Computed values

compound; symmetry; system; theory; remark; result
AgGaS2; P3m1; +3% uniaxial strain along [11-20], other dimensions held; GGA-PBEsol; -; "energy relative to the unstrained cell 4.863 meV/atom; uniaxial stress, positive in tension 2.796 GPa"
Cr8Ir; I4/mmm; +3% uniaxial strain along [001], other dimensions held; PET-OMat-S (machine-learned potential); -; "energy relative to the unstrained cell 12.31 meV/atom; uniaxial stress, positive in tension 10.52 GPa"
Fe2Pt7; P-31m; +1.5% uniaxial strain along [0001], other dimensions held; GGA-PBEsol; -; "energy relative to the unstrained cell 3.992 meV/atom; uniaxial stress, positive in tension 5.744 GPa"
Sn5S2SeTe2; R-3m; +0.8% biaxial strain in the (0001) plane; GGA-PBEsol; -; "energy relative to the unstrained cell 0.801 meV/atom; mean in-plane stress, positive in tension 0.611 GPa"
Ir2InB; Cmcm; +1% uniaxial strain along [010], other dimensions held; PET-OMat-S (machine-learned potential); -; "energy relative to the unstrained cell 1.317 meV/atom; uniaxial stress, positive in tension 2.990 GPa"
Pt2NiCu9; Cmmm; +4.5% biaxial strain in the (001) plane; EAM (force field); -; "energy relative to the unstrained cell 14.37 meV/atom; mean in-plane stress, positive in tension 3.632 GPa"
GaB5P6; P3m1; -1.5% biaxial strain in the (10-10) plane; GFN1-xTB (tight binding); -; "energy relative to the unstrained cell 6.358 meV/atom; mean in-plane stress, positive in tension -5.263 GPa"
ZrTiGeSi3; C2; +1.2% uniaxial strain along [001]; PET-MAD-S 1.6 (machine-learned potential); -; "energy relative to the unstrained cell 1.689 meV/atom; uniaxial stress, positive in tension 2.842 GPa"
CrAu3; Pm-3m; +2% biaxial strain in the (001) plane; r²SCAN; doubtful; energy relative to the unstrained cell 4.134 meV/atom
CrPt12Zn3; P4/mmm; -1.5% biaxial strain in the (001) plane; PET-OMat-S (machine-learned potential); -; "energy relative to the unstrained cell 4.446 meV/atom; mean in-plane stress, positive in tension -3.412 GPa"
tetragonal LaVO4; I41/amd; +1.5% biaxial strain in the (001) plane; r²SCAN; -; "energy relative to the unstrained cell 3.545 meV/atom; mean in-plane stress, positive in tension 2.662 GPa"
Sr2CuO2I; R-3m; -1.6% biaxial strain in the (0001) plane; r²SCAN; -; "energy relative to the unstrained cell 4.329 meV/atom; mean in-plane stress, positive in tension -1.713 GPa"
VFeCoGa; F-43m; +0.8% uniaxial strain along [001]; SevenNet-l3i5 (machine-learned potential); -; "energy relative to the unstrained cell 0.099 meV/atom; uniaxial stress, positive in tension 0.339 GPa"
BaSiP2O8; C2/m; -0.8% biaxial strain in the (001) plane; r²SCAN; -; "energy relative to the unstrained cell 1.693 meV/atom; mean in-plane stress, positive in tension -2.280 GPa"
Bi-IV; -; -3% uniaxial strain along [010]; HSEsol; doubtful; energy relative to the unstrained cell 4.790 meV/atom
Mg2Hf2Pt4SbAs3; C2; -2.4% biaxial strain in the (001) plane, other dimensions held; optPBE-vdW; -; "energy relative to the unstrained cell 19.16 meV/atom; mean in-plane stress, positive in tension -6.694 GPa"
SC16 GaAs; -; -1% uniaxial strain along [110]; MACE-MPA-0 (machine-learned potential); -; "energy relative to the unstrained cell 0.554 meV/atom; uniaxial stress, positive in tension -0.799 GPa"
YScTaNbO8; P2; +2% uniaxial strain along [100]; GGA-PBEsol; -; "energy relative to the unstrained cell 2.532 meV/atom; uniaxial stress, positive in tension 3.537 GPa"
La6Al2NO; Fm-3m; -1% biaxial strain in the (110) plane; GGA-PBEsol; -; "energy relative to the unstrained cell 2.331 meV/atom; mean in-plane stress, positive in tension -1.430 GPa"
Sn3Pb3C4Ge2; Pmm2; -3% uniaxial strain along [100], other dimensions held; PET-MAD-S 1.6 (machine-learned potential); -; "energy relative to the unstrained cell 8.413 meV/atom; uniaxial stress, positive in tension -4.320 GPa"
MnCoCdSi; P4mm; +2.4% biaxial strain in the (100) plane; PET-OMat-S (machine-learned potential); -; "energy relative to the unstrained cell 10.42 meV/atom; mean in-plane stress, positive in tension 4.909 GPa"
Cs3Rb3Bi2; P3m1; +0.8% biaxial strain in the (0001) plane; PET-OMAD-S (machine-learned potential); -; "energy relative to the unstrained cell 0.481 meV/atom; mean in-plane stress, positive in tension 0.181 GPa"
scheelite-type ScVO4; -; -2.4% uniaxial strain along [110], other dimensions held; GGA-PBEsol; -; "energy relative to the unstrained cell 4.960 meV/atom; uniaxial stress, positive in tension -6.083 GPa"
ZrTa4Mo; Amm2; +3% biaxial strain in the (010) plane, other dimensions held; CHGNet 0.3.0 (machine-learned potential); -; "energy relative to the unstrained cell 37.29 meV/atom; mean in-plane stress, positive in tension 10.01 GPa"
Rb2LiAsF6; Fm-3m; -3.6% uniaxial strain along [001], other dimensions held; r²SCAN; -; "energy relative to the unstrained cell 4.507 meV/atom; uniaxial stress, positive in tension -2.985 GPa"
Rh3Zn2Sb; P-3m1; -1.6% uniaxial strain along [11-20]; PET-MAD-S 1.6 (machine-learned potential); -; "energy relative to the unstrained cell 1.640 meV/atom; uniaxial stress, positive in tension -2.191 GPa"
SrZnO2; R-3m; +2% biaxial strain in the (10-10) plane, other dimensions held; rigid-ion Morse (force field); doubtful: it relaxed to a cell whose proportions differ from the given one's by over 8%; "energy relative to the unstrained cell 7.548 meV/atom; mean in-plane stress, positive in tension 2.936 GPa"
RuNi5; Amm2; +3.6% biaxial strain in the (010) plane, other dimensions held; r²SCAN; doubtful; "energy relative to the unstrained cell 42.36 meV/atom; mean in-plane stress, positive in tension 15.50 GPa"
CoNiCu4Al4; Cm; +1% uniaxial strain along [001]; PET-OMat-S (machine-learned potential); -; "energy relative to the unstrained cell 0.425 meV/atom; uniaxial stress, positive in tension 1.033 GPa"
TiMoSe2Te2; P3m1; +2.4% biaxial strain in the (0001) plane; rev-vdW-DF2; -; "energy relative to the unstrained cell 9.965 meV/atom; mean in-plane stress, positive in tension 3.026 GPa"
Hg2Mg3S4Se; R3m; +4.5% shear strain between [11-20] and [0001]; PET-OMAD-S (machine-learned potential); -; "energy relative to the unstrained cell 1.963 meV/atom; shear stress 0.591 GPa"
Ag8In3Sn; R3m; +3% uniaxial strain along [0001]; GGA-PBEsol; -; "energy relative to the unstrained cell 4.294 meV/atom; uniaxial stress, positive in tension 2.546 GPa"